Computed values

A rhenium substitutional on manganese in monoclinic NaMnO₄ [P2₁/c] (substituted fraction x = 1/4) was studied in DFT-HSE06, where its a equals 6.053 angstrom, its b-axis length equals 8.746 angstrom, its unit cell dimension c equals 8.822 angstrom, its average distance from the impurity site to the 4 nearest atoms equals 1.718 angstrom and its volume change per atom equals 2.752 %.

trigonal Ni₂CuIn₂(112̄0) surface [P3m1] (6.3 Å thick) was studied in DFT-r2SCAN, where its work function φ equals 4.54 eV.

tetragonal Ga₂SiTe [I4̄2d] was studied in DFT (LDA), where its hole eff. mass (directional harmonic avg.) equals 0.118 m₀.

orthorhombic Co₆Ni₃Cu [Amm2] was studied in SevenNet-0 (machine-learned potential), where its cell volume per atom equals 11.0 Å^3/atom.

Within DFT-r2SCAN, a neutral tin self-interstitial in monoclinic Pb₆Sn₂Se₇Te [Pm] (supercell size: 32 atoms) is found to have a calculated energy gap between occupied and unoccupied states of 0.047 eV.

Within DFT-r2SCAN, orthorhombic Au₈Ag₃In₂ [Cmmm] is found to have an a of 7.798 angstrom, a b-axis length of 17.06 angstrom and a unit cell dimension c of 3.921 angstrom.

A neutral Ge vacancy in Ca3PdIn3Ge2 [P31m] (27-atom cell) was studied in DFT-PBEsol, where its mean density of states in a window of roughly ±0.4 eV centred on EF equals 0.337 states/eV per atom.

Within vdW-DF, tetragonal Co₃Ni₄ [I4/mmm] is found to have a mean density of states in a window of roughly ±0.4 eV centred on EF of 1.183 states/eV per atom, a spin polarisation in the vicinity of the Fermi level of -65.34 % and a largest local spin magnetic moment μ_spin of 1.648 μ_B.